Formula & Symmetry & System & Functional & Calculated band-gap energy [eV] & lab value \\
\hline
Ga3As2Sb & No. 119 & - & DFT (PBEsol) & 0.00 & - \\
YGa2 & No. 191 & +3.6% biaxial strain in the (0001) plane, other dimensions held & r2SCAN meta-GGA & 0.00 & unstrained YGa2 (C32, P6/mmm): band gap 0 eV (a metal, no gap) \\